DFT results

harmonic transition-state theory on r²SCAN+rVV10//rev-vdW-DF2 predicts that SiH(a) → H(a) + Si(a) on the Ru(0001) surface predosed with fluorine to a coverage of 11.8 atoms/nm² (supercell area of 1.02 nm²) (remark: the same calculation in rev-vdW-DF2 missed its lab check on clean surfaces' barriers; an adsorbed state may be short-lived; only an estimate, as no saddle converged) has a log10 of the forward rate constant in s⁻¹ (200 °C) of 5.1, a log10 of the forward rate constant in s⁻¹ (300 °C) of 6.5 and a log10 of the forward rate constant in s⁻¹ (400 °C) of 7.4.